Q: What does r2SCAN meta-GGA give for Ca1 O2 Sr1 (P-3m1, No. 164) (superlattice period 3 + 3)?
A: The density ρ is 4.265 g cm⁻³, the average nearest-neighbor distance is 2.489 Å, the cell parameter a is 3.527 Å, the c lattice constant is 17.32 Å, the mean interatomic distance between strontium and its 6 nearest neighbouring atoms is 2.545 Å and the mean interatomic distance between calcium and its 6 nearest neighbouring atoms is 2.448 Å.

Task: estimate the LAK result for K1 O3 Ti1 (C2/m, No. 12) (remark: doubtful: it includes the strain energy of another functional's geometry).
Answer: formation energy -2.58 eV per atom

Q: What does HSEsol give for Cl1 Eu1 H1 (P4/nmm, No. 129)?
A: The magnetic moment is 2.33 Bohr magnetons per atom.

Q: What does GGA-PBEsol give for Co8 Lu2 Nb1 V1 (P-4m2, No. 115) (superlattice period 1 + 1)?
A: The average nearest-neighbor distance is 2.495 Å, the cell parameter a is 4.753 Å, the c lattice constant is 6.729 Å, the mean interatomic distance between niobium and its 16 nearest neighbouring atoms is 2.830 Å and the mean interatomic distance between vanadium and its 16 nearest neighbouring atoms is 2.808 Å.

Q: What does GGA-PBEsol give for Mo1 V8 W1 (P4/m, No. 83) (superlattice period 1 + 1)?
A: The formation energy is -0.05 eV per atom.

Task: estimate the GGA-PBEsol result for Ga2VPO8 (P-4) (2 + 2 superlattice).
Answer: formation energy -2.19 eV per atom

Task: estimate the r2SCAN meta-GGA result for C2 Ta1 Zr1 (R-3m, No. 166) (superlattice period 2 + 2).
Answer: cell volume per atom 12.0 A^3/atom

Task: estimate the HSE06 hybrid DFT result for Au1 Cl4 K1 (C2/c, No. 15).
Answer: calculated electronic band gap 3.32 eV